Calculated properties

We ran PBEsol on the band of the antisymmetric C-H stretch of CH3 bonded to Si (6 modes per cell) at the reacting site before the step O-SiMe3* + AlMe2(OiPr) → O-AlMe(OiPr)* + SiMe4 (earlier: SiMe3(NMe2) binds at O-H and loses NMe2 as HNMe2) on α-cristobalite SiO2(101) with 4.9 single silanols per nm² (1.6 nm² cell) (remark: not checked against measurements) and found that its integrated IR absorption intensity per cell, polarised along the surface normal is 7.8 km/mol.